First-principles data

r2SCAN+rVV10 gives the reaction SiH2Cl2(g) → SiHCl2* + H* (dissociative adsorption) at the two atoms of one dimer (bare Ge and bare Ge) on bare (2×1) surface of three epitaxial Ge layers on Si(001) (2.36 nm² slab cell) (remark: this method missed its lab check on barriers) an activation barrier from the adsorbed state of 0.58 eV, a ΔE‡ measured from the infinitely separated reactants of 0.15 eV, a reverse reaction barrier of 1.82 eV and an overall activation energy, largest rise from any state to a later one of 0.58 eV.